DFT results

tetragonal Fe$_2$BaAs$_2$ (101), 11.3 Å film; DFT (PBE) (remark: doubtful); avg. NN distance r$_{NN}$: 2.502 angstrom; geometric slab thickness excluding atomic radii: 10.22 angstrom; smallest interatomic separation: 2.258 angstrom
NiLaBN (100) (#129), 7.4 Å film; DFT-LDA; avg. NN distance r$_{NN}$: 1.831 angstrom; geometric slab thickness excluding atomic radii: 5.529 angstrom; smallest interatomic separation: 1.382 angstrom
RuFe (Pm-3m), (110) surface, 10.5 Å film; DFT (PBE); avg. NN distance r$_{NN}$: 2.526 angstrom; geometric slab thickness excluding atomic radii: 8.599 angstrom; smallest interatomic separation: 2.466 angstrom
SrAl2Si2 (P-3m1), (10-11) surface, 13.0 Å film; DFT (PBEsol); avg. NN distance r$_{NN}$: 2.603 angstrom; geometric slab thickness excluding atomic radii: 10.83 angstrom; smallest interatomic separation: 2.394 angstrom
MoW (010) (#65), 6.7 Å film; DFT (PBE); avg. NN distance r$_{NN}$: 2.682 angstrom; geometric slab thickness excluding atomic radii: 4.336 angstrom; smallest interatomic separation: 2.680 angstrom
ZrTiN2 (R-3m), (11-20) surface, 7.8 Å film; DFT (PBE); avg. NN distance r$_{NN}$: 2.093 angstrom; geometric slab thickness excluding atomic radii: 6.355 angstrom; smallest interatomic separation: 1.965 angstrom
AlBAs$_2$ (11$\bar{2}$0) (#160), 5.5 Å film; DFT (PBEsol); avg. NN distance r$_{NN}$: 2.087 angstrom; geometric slab thickness excluding atomic radii: 4.522 angstrom; smallest interatomic separation: 1.786 angstrom
GeS$_2$ (#137), 2D slab, 1 layer; PBE+D3(BJ); avg. NN distance r$_{NN}$: 2.247 angstrom; separation of the outermost nuclei along the surface normal: 2.853 angstrom; lattice parameter a: 3.472 angstrom
RuGe (110) (#221), 4.3 Å film; DFT (PBE); avg. NN distance r$_{NN}$: 2.597 angstrom; geometric slab thickness excluding atomic radii: 2.226 angstrom; smallest interatomic separation: 2.597 angstrom
CdZn$_2$O$_3$ (100) (#36), 10.2 Å film; DFT (PBE); avg. NN distance r$_{NN}$: 1.982 angstrom; geometric slab thickness excluding atomic radii: 8.785 angstrom; smallest interatomic separation: 1.873 angstrom
ScAlO3 (R3c), (11-20) surface, 5.1 Å film; DFT (PBE); avg. NN distance r$_{NN}$: 1.877 angstrom; geometric slab thickness excluding atomic radii: 4.262 angstrom; smallest interatomic separation: 1.788 angstrom
HfTiN2 (P-6m2), (11-20) surface, 4.5 Å film; DFT (PBEsol); avg. NN distance r$_{NN}$: 2.002 angstrom; geometric slab thickness excluding atomic radii: 2.950 angstrom; smallest interatomic separation: 1.916 angstrom
ZnCdTe$_2$ (11$\bar{2}$0) (#160), 4.5 Å film; DFT (PBE); avg. NN distance r$_{NN}$: 2.656 angstrom; geometric slab thickness excluding atomic radii: 2.955 angstrom; smallest interatomic separation: 2.600 angstrom
rock salt CdS (110), 9.5 Å film; DFT (PBEsol); avg. NN distance r$_{NN}$: 2.615 angstrom; geometric slab thickness excluding atomic radii: 7.619 angstrom; smallest interatomic separation: 2.576 angstrom
ilmenite CdSnO3 (R-3), (11-20) surface, 5.5 Å film; DFT (PBEsol); avg. NN distance r$_{NN}$: 2.050 angstrom; geometric slab thickness excluding atomic radii: 4.593 angstrom; smallest interatomic separation: 1.992 angstrom
SrO, thin film exposing the (001) face, about 13 Å thick, with Cd for the outermost Sr; DFT (PBEsol); avg. NN distance r$_{NN}$: 2.409 angstrom; separation of the outermost nuclei along the surface normal: 10.00 angstrom; substituent–host nearest-neighbor distance in the film: 2.339 angstrom
Zn$_2$CdSe$_3$ (11$\bar{2}$0) (#156), 6.1 Å film; DFT-LDA; avg. NN distance r$_{NN}$: 2.399 angstrom; geometric slab thickness excluding atomic radii: 4.641 angstrom; smallest interatomic separation: 2.348 angstrom
Ge2STe (Cm), (010) surface, 6.0 Å film; DFT (PBEsol); avg. NN distance r$_{NN}$: 2.485 angstrom; geometric slab thickness excluding atomic radii: 4.146 angstrom; smallest interatomic separation: 2.227 angstrom
Hg$_2$CdTe$_3$ (010) (#44), 20.8 Å film; DFT (PBEsol); avg. NN distance r$_{NN}$: 2.793 angstrom; geometric slab thickness excluding atomic radii: 18.84 angstrom; smallest interatomic separation: 2.764 angstrom
ZrHfN$_2$Cl$_2$ (#160), 2D slab, 1 layer; PBE+D3(BJ); avg. NN distance r$_{NN}$: 2.327 angstrom; separation of the outermost nuclei along the surface normal: 6.234 angstrom; lattice parameter a: 3.582 angstrom
β-FeB (001) (#62), 4.0 Å film; DFT (PBE); avg. NN distance r$_{NN}$: 1.871 angstrom; geometric slab thickness excluding atomic radii: 2.856 angstrom; smallest interatomic separation: 1.674 angstrom
beta-GaSe, 2D slab, 2 layers; PBE+D3(BJ); avg. NN distance r$_{NN}$: 2.460 angstrom; separation of the outermost nuclei along the surface normal: 12.79 angstrom; average layer spacing d$_{avg}$: 7.986 angstrom
InCuSSe (11$\bar{2}$0) (#160), 8.0 Å film; DFT (PBE); avg. NN distance r$_{NN}$: 2.369 angstrom; geometric slab thickness excluding atomic radii: 6.473 angstrom; smallest interatomic separation: 2.213 angstrom
TaNiAl2 (I-4m2), (100) surface, 7.6 Å film; DFT (PBE); avg. NN distance r$_{NN}$: 2.536 angstrom; geometric slab thickness excluding atomic radii: 6.153 angstrom; smallest interatomic separation: 2.439 angstrom
Ti$_2$GeSi$_3$ (100) (#5), 8.4 Å film; DFT (PBEsol); avg. NN distance r$_{NN}$: 2.535 angstrom; geometric slab thickness excluding atomic radii: 6.455 angstrom; smallest interatomic separation: 2.490 angstrom
Fe$_2$CaPAs (100) (#107), 7.8 Å film; DFT (PBE) (remark: doubtful); avg. NN distance r$_{NN}$: 2.332 angstrom; geometric slab thickness excluding atomic radii: 6.344 angstrom; smallest interatomic separation: 2.092 angstrom
Ag$_2$CO$_3$ (001) (#11), 4.9 Å film; DFT (PBEsol); avg. NN distance r$_{NN}$: 1.547 angstrom; geometric slab thickness excluding atomic radii: 3.524 angstrom; smallest interatomic separation: 1.270 angstrom
α-NiS (10$\bar{1}$0) (#194), 11.9 Å film; DFT (PBE); avg. NN distance r$_{NN}$: 2.341 angstrom; geometric slab thickness excluding atomic radii: 10.82 angstrom; smallest interatomic separation: 2.326 angstrom
BaNCSCl (010) (#11), 6.9 Å film; DFT (PBEsol); avg. NN distance r$_{NN}$: 1.960 angstrom; geometric slab thickness excluding atomic radii: 5.171 angstrom; smallest interatomic separation: 1.184 angstrom
NiFe$_2$ (110) (#67), 3.5 Å film; DFT (PBEsol); avg. NN distance r$_{NN}$: 2.290 angstrom; smallest interatomic separation: 2.214 angstrom
AlAs, thin film exposing the (11$\bar{2}$0) face, about 9 Å thick, with N for the outermost As; DFT (PBEsol); avg. NN distance r$_{NN}$: 2.205 angstrom; separation of the outermost nuclei along the surface normal: 8.527 angstrom; substituent–host nearest-neighbor distance in the film: 1.766 angstrom
TiHgN$_2$ (11$\bar{2}$0) (#156), 5.1 Å film; DFT (PBE); avg. NN distance r$_{NN}$: 1.897 angstrom; geometric slab thickness excluding atomic radii: 3.663 angstrom; smallest interatomic separation: 1.743 angstrom